Simulation summary

HSE06 hybrid DFT predicts that Cu$_{16}$Mg$_8$Sn$_7$MoTe$_{32}$ (space group No. 121) has a calculated electronic band gap of 1.0 eV.
r2SCAN+rVV10 gives Mg2HgS3 (space group Cc) a volume per atom of 23 Å3/atom.
DFT-LDA predicts that Ta$_2$Te (space group No. 129) has a calculated electronic band gap of 0.0 eV.
r2SCAN meta-GGA gives the (11-1) surface of Fe4Ir3 (space group C2/m) an electron work function of 4.2 eV.
the study of doping limits (r2SCAN, against HSE06's band edges) gives ZnBe$_2$Te$_3$ (space group No. 9) a depth of the n-type pinning level below the bottom of the conduction band of 0.87 eV and a p-type Fermi-level pinning energy above the valence-band maximum of -0.80 eV.
HSE06 hybrid DFT predicts that LaLuCu$_2$W$_4$O$_{16}$ (space group No. 1) has a formation enthalpy of -2.3 eV atom⁻¹.
DD-r2SCANH with spin-orbit coupling gives Rb$_2$Ca$_2$(SO$_4$)$_3$ (space group No. 198) a calculated electronic band gap of 10.0 eV.
r2SCAN+U+rVV10 predicts that CuFeO$_3$ (space group No. 148) has a degree of elongation of the equilibrium particle shape of 1, a particle flatness (Wulff model) of 1.19, a surface area fraction of the dominant form on the equilibrium crystal shape of 17 %, a weighted surface energy γ̄ (Wulff shape) of 1.58 J/m2, a 5 nm particle formation energy of -1.057 eV atom⁻¹ and a sphericity (Wulff construction) of 0.97.